Calculated properties

When the gas-phase addition MoO2(acac)2 + BH3 → MoH(O)(BH2O)(acac)2 (acac: acetylacetonate) is calculated with transition-state theory with Eckart tunneling on PW6B95-D3(BJ)//ωB97X-D3(BJ) (remark: not checked against measurements; overstated, as the saddle lies below the reactants; may be far slower at low pressure), the log10 of the rate constant in cm³ molecule⁻¹ s⁻¹ (100 °C, high-pressure limit) is -9.3, the log10 of the rate constant in cm³ molecule⁻¹ s⁻¹ (200 °C, high-pressure limit) is -9.7, the log10 of the rate constant in cm³ molecule⁻¹ s⁻¹ (300 °C, high-pressure limit) is -10.3 and the log10 of the rate constant in cm³ molecule⁻¹ s⁻¹ (400 °C, high-pressure limit) is -10.7. When an O atom (neighbours Ga at 1.83 Å (which has 4 O), Ga at 1.90 Å (3 O), Zn at 1.99 Å (4 O); 3.01 Å from the defect) at an O vacancy (charge 0; the missing O was bonded to 2 Ga and 1 Zn; nearest metals Ga at 1.6 Å, Ga at 1.8 Å, Zn at 2.5 Å, Ga at 3.0 Å and Ga at 3.3 Å) in amorphous ternary oxide containing gallium and zinc in a mole ratio of 5 to 1 (broadened by 1 eV, energy scale aligned to the experimental peak of ZnO) is calculated with r2SCAN with a full core hole (remark: such values missed their lab check; a learned potential made the glass), the onset of the O K-edge absorption (where the cross-section reaches 0.25 Mb) is 531.94 eV, the centroid of the O K-edge absorption (over 528 to 548 eV) is 538.88 eV, the peak energy of the O K-edge absorption (1st of 3 peaks) is 534.8 eV, the peak energy of the O K-edge absorption (2nd of 3 peaks) is 540.7 eV and the peak energy of the O K-edge absorption (3rd of 3 peaks) is 544.4 eV. We ran RPBE on selenium-site phosphorus paired with a tungsten monovacancy in 2H-WSe2 in P6_3/mmc (2H polytype, at the measured lattice, charge -2, C1 but nearly Cs symmetry) (remark: the ground state's spin is unsure; may depend on the cell's size and k-points) and found that its bond length P-Se (at the defect) is 2.325 Å. When a C atom (in CO; bonded to O, and to 3 Cu of the surface) of the adsorbed product of the step Ni(CO)4 → Ni(CO)3* + CO* on bare Cu(111) (coverage 1.14 per nm²) is calculated with PBEsol ΔSCF on r2SCAN+rVV10 geometries (remark: not checked against measurements; the product may have lower forms), the core-level C 1s binding-energy shift (relative to C bonded to O and Ni in gaseous Ni(CO)4, after adding the adsorbate-free surface's work function) is -3.34 eV. We ran r2SCAN+rVV10 on one F atom on free-standing monolayer 1H-WS2 with two S vacancies, one in each face and as close as they can be (atom at the site where it lands) and found that its harmonic wavenumber of the guest with the sheet held still (highest mode) is 393 cm-1, its harmonic wavenumber of the guest with the sheet held still (2nd highest mode) is 321 cm-1 and its harmonic wavenumber of the guest with the sheet held still (3rd highest mode) is 292 cm-1. When the gas-phase ligand-exchange reaction ScBr3 + GeH4 → ScHBr2 + GeH3Br is calculated with CCSD(T)//ωB97X-D3(BJ) (remark: not checked against measurements), the reaction enthalpy at 298 K is 156.5 kJ/mol. When an O atom (bonded to 1 Ga and 2 Zn; 2.83 Å from the defect) at an O vacancy (charge 0; the missing O was bonded to 2 Ga and 1 Zn; nearest metals Zn at 1.5 Å, Ga at 1.9 Å, Ga at 2.4 Å, Ga at 2.9 Å and Zn at 3.2 Å) in amorphous ternary oxide containing gallium and zinc in a mole ratio of 1 to 2 is calculated with LAK on r2SCAN geometries (remark: such values missed their lab check; a learned potential made the glass; includes a lasting rearrangement of the glass), the quadrupole coupling C_Q of ¹⁷O is 4.44 MHz. When hafnium-site magnesium paired with lithium at an interstitial site in monoclinic HfO2 in P2_1/c (charge 0, spin 1/2, about C1 symmetry, nucleus: Li with 5 O at 1.85 to 2.18 Å, 1 Mg at 2.35 Å and 2 Hf at 2.74 to 2.78 Å, part of the defect, 2.18 Å from the atom with the most spin) is calculated with r2SCAN on HSE06 geometries (remark: this charge is never the stable one), the isotropic ⁷Li hyperfine coupling a is -3.73 MHz, the axial ⁷Li hyperfine coupling b (A∥ = a + 2b) is 2.12 MHz, the quadrupole coupling eQVzz/h of ⁷Li is 0.12 MHz and the net spin on the atom (in its Voronoi cell) is 0.000 electrons. We ran r²SCAN on an oxygen monovacancy in cubic CeO2 (overall spin moment 1 μB when the defect charge is +1, 2 μB when it is 0) (remark: this method missed its lab check) and found that its transition level above valence band (+1/0) is 2.21 eV and its transition level below conduction band (+1/0) is 0.03 eV. We ran r²SCAN on C on O's site next to La on Zr's site in monoclinic ZrO2 in P21/c (charge +3, at a 3-fold site of O, C1 symmetry, local vibrational mode: the 3rd highest of 3) (remark: its lab check passed, but had no case like this; the structure may be metastable in r2SCAN) and found that its isotope shift of the harmonic wavenumber (¹³C in place of ¹²C at the defect's C) is -5.2 cm-1. When the reaction N-H* + SiH3(NsBu2) → N-SiH3* + HNsBu2 (first ligand exchange; NsBu2 = di-sec-butylamido) on β-Si3N4(0001) with 6.0 NH2 and 6.0 NH per nm² (1.50 nm² cell) is calculated with HSE06-D3(BJ)//r2SCAN+rVV10 with a ωB97M-V cluster correction (remark: not checked against measurements), the adsorption energy before reaction (negative if bound) is -0.70 eV, the reaction energy (from the separated reactants to the separated products) is -0.48 eV, the reaction energy (from the separated reactants to the adsorbed products, before desorption) is -0.73 eV and the desorption energy of the gaseous product is 0.25 eV. We ran r2SCAN+rVV10 on polar orthorhombic (Pca21) Hf0.5Zr0.5O2 with Sn on 6.25% of the cation sites (in-plane lattice fixed to the polar phase's (001) plane at +2% biaxial strain, most stable orientation of this phase, one Hf15Zr15Sn2O64 special quasirandom structure) (remark: not checked against measurements) and found that its energy relative to the polar Pca21 film is -13.3 meV per formula unit. We ran optB88-vdW//rev-vdW-DF2 on atomic H adsorbed on Al/Ni-terminated NiAl(110) precovered with 5.3 Al(CH3) per nm² (0.94 nm² cell) (remark: the same calculation in rev-vdW-DF2 missed its lab check on clean surfaces) and found that its formation energy (against H2(g)) is -0.13 eV and its change in adsorption energy from the clean surface (positive if weaker) is 0.12 eV. We ran r2SCAN+rVV10 on a Zr atom (in C4H12N2Zr; bonded to 2 N, and to 3 O of the surface) of the adsorbed product of the step O-H* + O-Zr(NMe2)3* → (O)2Zr(NMe2)2* + HNMe2 (earlier: Zr(NMe2)4 binds at O-H and loses NMe2 as HNMe2) on amorphous InGaZnO4 with 6.9 OH per nm² (coverage 0.86 per nm²) (remark: one small patch, and a learned potential made the glass; the surface is metastable, as it has a lower form; the product may have lower forms) and found that its shortest bond length Zr-N is 2.04 Å, its longest bond length Zr-N is 2.78 Å, its shortest bond length Zr-O (to the surface) is 1.96 Å, its longest bond length Zr-O (to the surface) is 2.05 Å and its height above the adsorbate-free surface's top heavy atom is -0.6 Å. We ran ωB97M-V//ωB97X-D3(BJ) on the gas-phase abstraction Rh(EtCp)(chd) + OH → Rh(cyclo[C(CHCH3)CHCHCHCH])(chd) + H2O (chd: 1,3-cyclohexadiene) and found that its Eckart tunneling factor at the highest transition state (100 °C) is 1, its Eckart tunneling factor at the highest transition state (200 °C) is 1, its Eckart tunneling factor at the highest transition state (300 °C) is 1 and its Eckart tunneling factor at the highest transition state (400 °C) is 1. We ran HSE06 on r2SCAN geometries on a Zn atom (bonded to 4 O; 3.84 Å from the defect) at an O vacancy with one H 2.2 Å away (charge -1; as H on metal; the missing O was bonded to 1 Ga and 3 Zn; the metals nearest to the vacant site are Zn at 1.5 Å, Zn at 1.9 Å, Zn at 2.1 Å, Ga at 2.3 Å and Ga at 3.4 Å) in amorphous Ga-Zn oxide (Ga:Zn = 1:1) (remark: such values missed their lab check; a learned potential made the glass; the structure isn't a minimum in HSE06; metals trap two of the electrons) and found that its quadrupole coupling C_Q of ⁶⁷Zn is 20.6 MHz. When tetragonal (P42/nmc) Hf0.75Zr0.25O2 with Ge on 3.12% of the cation sites (stress-free, one quasi-random Hf23Zr8GeO64 cell) is calculated with r2SCAN+rVV10 (remark: not checked against measurements), the Hill bulk modulus is 198 GPa and the Hill shear modulus is 58 GPa. When the reaction O(surface) + 1/2 S2(g) → S(surface) + 1/2 O2(g) on initially bare tetragonal SrTiO3(001), TiO2-ended, after replacing 7.4 O per nm² by S (1.21 nm² cell) is calculated with HSE06//r2SCAN+rVV10 (remark: not checked against measurements; a rebuilt layer, which a real surface needn't reach), the mean reaction energy (from zero up to this coverage) is 1.71 eV. We ran HSE06 on r2SCAN geometries on Ti_i in Si-rich a-SiN:H with 13 at.% H (Fermi level in the centre of the gap) (remark: not checked against measurements; the glass is a bond-switching model; no lower charge was tried) and found that its most stable charge state is 0.00 e. When indium-site hafnium paired with indium-site zinc in bixbyite In2O3 in Ia-3 (charge +1, spin 1/2, on the In site with 6 O at a mean 2.19 Å and the In site with 6 O at a mean 2.19 Å, about C1 symmetry, nucleus: O with 1 Zn at 2.06 Å and 3 In at 2.24 to 2.34 Å, 2.6 Å from the atom with the most spin) is calculated with HSE06 (remark: a lower, rearranged state exists), the isotropic ¹⁷O hyperfine coupling a is -43.6 MHz, the axial ¹⁷O hyperfine coupling b (A∥ = a + 2b) is -55.5 MHz, the quadrupole coupling eQVzz/h of ¹⁷O is -6.29 MHz, the field-gradient asymmetry η is 0.08, the net spin on the atom (in its Voronoi cell) is 0.347 electrons and the net s spin on the atom (in its PAW sphere) is 0.008 electrons. We ran r2SCAN+rVV10//rev-vdW-DF2 on the reaction Ni(tmeda)Cl2* → NiCl2* + tmeda* on Al-terminated Ni2Al3(10-11) (tmeda: tetramethylethylenediamine) (remark: the same calculation in rev-vdW-DF2 missed its lab check; may be bound too weakly, as this method favours another spin; it probably has a faster way to split; no saddle, and the path may rise further) and found that its energy of the proposed path's top above the adsorbed reactant is 0.41 eV and its energy of the proposed path's top relative to the gas-phase reactant is -4.06 eV. We ran r2SCAN+rVV10 on the etch step (*Ge)(*GeH)2Ge(OH) + H2O(g) + NH3(g) → (*Ge)(*GeH)Ge(OH)2 + *GeH2 + NH3(g) (H2O breaking the Ge-Ge chain bond, with NH3 as the proton's relay) on Ge(110), with one H on each top Ge atom (1.36 nm² cell) and found that its lower bound on the transition state's imaginary frequency is 805 cm-1. We ran HSE06 ΔSCF on r2SCAN+rVV10 geometries on an F atom (in a molecule with no bond to the surface; bonded to Br) of intact adsorbed BrF3 on hydroxylated α-cristobalite SiO2(101) (single silanols, 4.9 OH/nm²) (surface coverage 0.61 nm⁻²) (remark: not checked against measurements; less sure, as electrons probably drifted into a level that the hole pulls down) and found that its core-level F 1s binding-energy shift (relative to F bonded to Br in gaseous BrF3, 1.74 Å from its heavy neighbour) is -1.66 eV. When H2O2* → 2 OH* on O-precovered Mo(110) (10.7 O/nm²) (cell cross-section 1.12 nm^2) is calculated with harmonic transition-state theory on RPBE//rev-vdW-DF2 (remark: the layer has a lower arrangement that the search missed; no saddle, as the path falls straight to the products), the log10 of the backward rate constant in s⁻¹ (300 °C, per site at unit coverages) is -27.7. When the reaction 5/3 AlH3(N(CH3)3)(g) + WBr5(g) → W(s) + 5/3 AlBr3(g) + 5/3 N(CH3)3(g) + 5/2 H2(g) is calculated with CCSD(T) with measured sublimation enthalpies, the reaction enthalpy at 298 K is -4.83 eV. When SiH3Cl adsorbed on Si-terminated CoSi2(111) precovered with 3.4 (EtCp) per nm² (cell cross-section 1.49 nm^2) is calculated with r2SCAN+rVV10//rev-vdW-DF2 (remark: the same calculation in rev-vdW-DF2 missed its lab check on clean surfaces; the layer has a lower arrangement that the search missed; the clean surface's cell may differ in width), the change in adsorption energy from the clean surface (positive if weaker) is -0.05 eV. When a Zn atom (bonded to 5 O; 2.45 Å from the defect) at interstitial H (charge -1; as a hydroxyl; nearest metals Zn at 2.5 Å, In at 2.5 Å, In at 2.7 Å, In at 2.8 Å and In at 3.0 Å) in amorphous In-Ga-Zn-O (In:Ga:Zn = 4:1:1) is calculated with r²SCAN (remark: not checked against measurements; a learned potential made the glass; metals trap two of the electrons, and in HSE06 such forms are almost never as stable as charge +1; includes a lasting rearrangement of the glass; without the cell's charged background, about 0.2 eV higher per unit of positive charge; with the core hole its sign may differ), the initial-state Zn 1s binding-energy shift (relative to its element's mean in the defect-free film) is 0.19 eV and the initial-state Zn 1s binding-energy shift (relative to the same atom without the defect) is 0.44 eV. We ran r2SCAN+rVV10 on a Ga atom (in CH3Ga; bonded to C, and to 3 Pt of the surface) of reacted GaMe3 (split into CH3Ga (on Pt) and 2 × CH3 (on Pt)) on uncovered (111) face of platinum (surface coverage 0.94 nm⁻²) (remark: other products may be lower) and found that its bond length Ga-C is 1.94 Å, its shortest bond length Ga-Pt (to the surface) is 2.44 Å, its longest bond length Ga-Pt (to the surface) is 2.48 Å and its height above the adsorbate-free surface's top heavy atom is 1.9 Å. We ran rev-vdW-DF2 on N2H4* → NH2NH* + H* on Rh(111) with 2.5 nm⁻² of preadsorbed N,N'-dimethylacetamidinate (1.57 nm² cell, Me-amd: N,N'-dimethylacetamidinate) (remark: not checked against measurements) and found that its reaction energy (each species adsorbed separately) is -0.40 eV. We ran r2SCAN+rVV10 on polar orthorhombic (Pca21) HfO2 with Ti on 6.25% of the cation sites (clamped to the polar phase's (111) plane at -2% biaxial strain, in its own lowest orientation, one quasi-random Hf30Ti2O64 cell) and found that its effective coordination number of Ti is 6.3, its mean bond length of Ti is 2.020 Å, its effective coordination number of Hf is 6.8, its mean bond length of Hf is 2.115 Å, its effective coordination number of O is 3.4 and its mean bond length of O is 2.106 Å. When an O atom (bonded to 1 In, 1 Ga and 2 Zn; 3.10 Å from the defect) at an O vacancy (charge +2; the missing O was bonded to 1 In, 2 Ga and 1 Zn; nearest metals Ga at 2.1 Å, Ga at 2.3 Å, In at 2.7 Å, Ga at 3.0 Å and Zn at 3.0 Å) in amorphous In-Ga-Zn-O (In:Ga:Zn = 2:1:1) is calculated with LAK on r2SCAN geometries (remark: such values missed their lab check; a learned potential made the glass; includes a lasting rearrangement of the glass), the quadrupole coupling C_Q of ¹⁷O is -2.95 MHz. We ran rev-vdW-DF2 on r2SCAN+rVV10 geometries on the reaction Si-H + CH3OH → Si-OCH3 + H2 of one molecule with one Si-H bond in hydrogenated amorphous silicon, with 10% H (modelled as H12Si108) (at one 1.5 Å bond picked as typical, with the attacked Si bonded to H at 1.50, Si at 2.33, Si at 2.35 and Si at 2.48 Å, and the leaving H to 1 Si) (remark: barely checked against measurements; a learned potential made the glass; other bonds change too; some cells of the glass have a lower form; probably about 0.2 eV too low, to judge by coupled cluster on molecules; the highest of 2 saddles) and found that its transition-state energy (relative to the free gas and the empty glass) is 2.05 eV.